[HSE06+D3(BJ)] Zr3VTe8 [R-3m], 2D sheet, 2 ML: electronic density of states near the Fermi level (within about 0.2 eV) = 0.182 states/eV per atom, spin polarization around the Fermi energy = 18.45 %, largest on-site spin moment = 2.039 Bohr magnetons
[GGA-PBEsol] ordered Cd0.2Hg0.4Zn0.4S(11-20) surface [R3m], 4.0 Å thick layer: specific surface energy = 0.26 J/m^2
[r2SCAN+SOC] SrPt4ZnSb [P-1], neutral V_Pt (site 3 of 4), 42-atom supercell, referenced to the pure elements (remark: doubtful: it includes the strain energy of another functional's geometry): ΔEf = 1.98 eV
[HSE] RhSbSe4, P_Se (next to 1 Rh and 2 Sb) in a sheet, 1 out of 24: valence band maximum below the vacuum level = 6.08 eV